Calculated properties

At the SCAN0 level, B7NSb6 (No. 146) shows a theoretical smallest direct gap of 3.113 eV.
At the HSE06 level, SrMg2O3 (No. 71) shows a theoretical smallest direct gap of 4.983 eV.
According to HSE06, CuInS2 (P3m1) has a theoretical smallest direct gap of 1.765 eV. Experiment gives CuInS2 (chalcopyrite, I-42d) a band gap of 1.5 eV (298 K).
At the DD-RSH-CAM level, Rb2SeBr4 (No. 139) (-1% biaxial strain in the (110) plane) shows a theoretical smallest direct gap of 4.413 eV.
At the HSE06 level, AgHgSbO4 (No. 82) (remark: doubtful) shows a theoretical smallest direct gap of 1.051 eV.
At the PBEsol level, CaIn2SnO6 (No. 146) shows a theoretical smallest direct gap of 1.869 eV.
According to HSE06, Ba3Zr2PbO9 (No. 164) (-2.25% biaxial strain in the (0001) plane, other dimensions held) has a theoretical smallest direct gap of 5.237 eV.
According to HSE06, YScInN3 (No. 156) (-2.25% biaxial strain in the (10-10) plane, other dimensions held) has a theoretical smallest direct gap of 3.066 eV.
At the LDA level, Sr3ZnN2O (No. 123) (on the lattice of Ba3ZnN2O) shows a theoretical smallest direct gap of 0.488 eV.
At the GW (G0W0@r²SCAN) level, ordered Rb2Se0.5Te0.5 (No. 166) (-1.2% biaxial strain in the (11-20) plane) shows a theoretical smallest direct gap of 3.461 eV.
At the r2SCAN level, SnGe4Si (No. 44) shows a theoretical smallest direct gap of 0.207 eV.
According to HSE06, Sn2Ge3SiN8 (No. 160) (-0.75% uniaxial strain along [0001]) has a theoretical smallest direct gap of 2.910 eV.